DFT results

cuprostibite (dicopper antimonide), Pb-on-Sb substitution, on 1 of 8 sublattice sites by AM05 (remark: doubtful: it includes the strain energy of another functional's geometry) → substitution energy 0.51 eV
C14 CaMg2, Sc-on-Ca substitution, on 1 of 12 sublattice sites by GGA-PBEsol (remark: doubtful) → substitution energy 0.64 eV
Hf1 N2 Zr1 in P-3m1, no. 164, Sc-on-Zr substitution, on 1 of 8 sublattice sites by GGA-PBEsol (remark: doubtful: it includes the strain energy of another functional's geometry) → substitution energy -0.18 eV
S8 Ta1 W3 in Pmm2, no. 25, In-on-W substitution (site 3 of 3), on 1 of 6 sublattice sites by PET-OMAD-S (machine-learned potential) (remark: doubtful: it includes the strain energy of another functional's geometry) → substitution energy 4.61 eV
Ge2 Si1 in P3m1, no. 156, Ga-on-Si substitution (site 1 of 2), biaxially strained by +4.5% in the (0001) plane ({111} in cubic notation), substituted fraction 1/8 by PW91 (remark: doubtful: it includes the strain energy of another functional's geometry) → substitution energy 0.10 eV
Hf2 S5 Se3 Sn2 in P1, no. 1, N-on-S substitution (site 1 of 5), on 1 of 10 sublattice sites by PET-OMat-S (machine-learned potential) (remark: doubtful: it includes the strain energy of another functional's geometry) → substitution energy 1.36 eV
Cu2 O1 Ti4 in F-43m, no. 216, Zn-on-Cu substitution (6-fold site), on 1 of 8 sublattice sites by DFT-LDA (remark: doubtful: it includes the strain energy of another functional's geometry) → substitution energy -0.35 eV
wurtzite zinc telluride in P63mc, no. 186, In-on-Zn substitution, (0001)-oriented, in-plane biaxial strain of +0.8%, 1 of 18 sites doped by PET-OMat-S+D3(BJ) (machine-learned potential) → substitution energy 0.61 eV
HfTi4N5 in R-3m, Ta substituting for Hf, 1 in 4 by GGA-PBEsol → substitution energy 1.29 eV
Mo1 S4 Zr1 in R3m, no. 160, Hf-on-Zr substitution, on 1 of 4 sublattice sites by PET-OMat-S (machine-learned potential) (remark: doubtful: it includes the strain energy of another functional's geometry) → substitution energy -0.08 eV
Cd1 Se4 Zn3 in Pmm2, no. 25, I-on-Se substitution (next to 4 Zn), biaxially strained by +1.2% in the (100) plane ({110} in cubic notation), substituted fraction 1/16 by SevenNet-0+D3(BJ) (machine-learned potential) → substitution energy -0.07 eV
C3 N1 Ti4 in R-3m, no. 166, B-on-N substitution, on 1 of 4 sublattice sites by MACE-MPA-0 (machine-learned potential) → substitution energy 2.98 eV
Ag3 In2 Sn1 in P4/mmm, no. 123, Pb-on-In substitution, on 1 of 8 sublattice sites by r²SCAN (remark: doubtful) → substitution energy 0.42 eV
B1 C2 Hf2 Zr1 in P3m1, no. 156, Ti-on-Zr substitution, on 1 of 4 sublattice sites by PET-OMat-S (machine-learned potential) → substitution energy 0.38 eV
C5 Hf2 Ta3 in C2/m, no. 12, P-on-C substitution (next to 6 Hf), on 1 of 15 sublattice sites by PW91 (remark: doubtful: it includes the strain energy of another functional's geometry) → substitution energy 1.31 eV
MoSi2-type FeAl2, Sn-on-Al substitution, on 1 of 18 sublattice sites by GGA-PBE (remark: doubtful: it includes the strain energy of another functional's geometry) → substitution energy 1.84 eV